DFT results

Crystal & Space group & Case & Method & Remark & VBM depth below vacuum [eV] \\
\hline
K$_2$MgCl$_4$ & No. 139 & (001) face, Cl-terminated, with K beneath, from the bulk band edges & r2SCAN+rVV10 & - & 6.58 \\
CsFeBP3O11 & Pnma & (001) surface, ending in 2 O over O, from the bulk band edges & hybrid DFT (HSE06) & - & 9.01 \\
Ni$_5$O$_8$ & No. 12 & (100) face, Ni-terminated, with 4 O beneath, from the bulk band edges & r2SCAN+U & - & 6.03 \\
Sr2NiWO6 & I4/m & (001) surface, ending in Sr2O2 over NiWO4, from the bulk band edges & r2SCAN+U & - & 4.43 \\
GaBr$_2$ (digallium tetrabromide) & No. 52 & (001) face, terminated by 2 Br, with GaBr$_2$ beneath, from the bulk band edges & hybrid DFT (HSE06) & - & 7.16 \\
schafarzikite-type NiSb$_2$O$_4$ & - & (210) face, terminated by 2 O (out of Ni$_2$Sb$_2$O$_4$), with Sb (out of SbO$_2$), Sb (out of SbO$_2$), O, O (out of SbO$_2$), Ni$_2$SbO$_2$ (out of Ni$_2$Sb$_2$O$_4$) and SbO$_2$ beneath, from the bulk band edges & hybrid DFT (HSE06) & - & 7.00 \\
AlSiCN & P3m1 & (11-20) surface, ending in AlSiCN over AlSiCN, from the bulk band edges & DFT (r2SCAN) & - & 5.78 \\
Ce$_3$BeCrS$_7$ & No. 173 & (11$\bar{2}$0) face, Ce-terminated, with CeS$_2$, 2 S, Ce and 2 S beneath, from the bulk band edges & DFT (r2SCAN) & - & 3.08 \\
CuN$_3$ (cuprous azide) & No. 141 & (100) face, N-terminated, with CuN beneath, from the bulk band edges & hybrid DFT (HSE06) & - & 5.58 \\
molysite (FeCl3) & R-3 & (10-17) surface, ending in Cl over Cl and Fe, from the bulk band edges & hybrid DFT (HSE06) & - & 8.64 \\
Pb$_2$HgCrO$_6$ & No. 2 & (001) face, O-terminated, with PbO beneath, from the bulk band edges & hybrid DFT (HSE06) & - & 6.95 \\
chalcopyrite silver thioaluminate & - & (110) face, S-terminated, with AgAl beneath, from the bulk band edges & DFT (r2SCAN) & - & 6.38 \\
Sr$_2$ZnF$_6$ & No. 64 & (011) face, terminated by ZnF$_2$ (out of Zn$_2$F$_6$), with a half-occupied layer of Sr, 3 F, a half-occupied layer of Sr and Zn$_2$F$_6$ beneath, from the bulk band edges & hybrid DFT (HSE06) & - & 7.99 \\
Ca$_6$HfO$_8$ & No. 225 & (100) face, Ca$_2$HfO$_4$-terminated, with O beneath, from the bulk band edges & DFT (r2SCAN) & - & 5.10 \\
Ba$_2$LaBiO$_6$ & No. 12 & (11$\bar{1}$) face, O-terminated, with 2 Ba beneath, from the bulk band edges & DFT (r2SCAN) & - & 4.34 \\
ErVO4 & I41/amd & (101) surface, ending in Er over 2 O, from the bulk band edges & DFT (r2SCAN) & 4f levels left out & 6.17 \\